Calculated properties

At the r²SCAN level, Fe4 Mn1 Nb1 (No. 216) shows a volume of 13.2 Å³ per atom.